Computed values

According to r²SCAN, AuPr₅Pt₃ [No. 193] (remark: 4f moments left out) has a net magnetization of 0.00 μB per atom.
At the r2SCAN+rVV10 level, CsLaS2 [R3m] shows a net magnetization of 0.00 μB per atom.
According to r2SCAN+U, CaMnO₂ [No. 131] has a net magnetization of 0.00 μB per atom.
According to r²SCAN, EuBi2O4I [P4/mmm] has a net magnetization of 0.00 μB per atom.
At the GGA-PBE level, KBaTa2O6 [Fm-3m] shows a net magnetization of 0.00 μB per atom.
According to r²SCAN, AlMoZr [No. 63] has a net magnetization of 0.00 μB per atom.
At the GGA-PBE level, B₆NbTa₂ [No. 191] shows a net magnetization of 0.00 μB per atom.
At the r²SCAN level, Sb₂Sn₂Zr₅ [No. 63] shows a net magnetization of 0.00 μB per atom.
At the r2SCAN+rVV10 level, Br₄S₉V₄ [No. 129] shows a net magnetization of 0.00 μB per atom.
At the GGA-PBE level, As₆Ir₇Zr₄ [No. 229] shows a net magnetization of 0.00 μB per atom.
At the r2SCAN+rVV10 level, Br₆MoRb₃ [No. 167] shows a net magnetization of 0.00 μB per atom.
According to r2SCAN+rVV10, F₃TlV [No. 221] has a net magnetization of 0.00 μB per atom.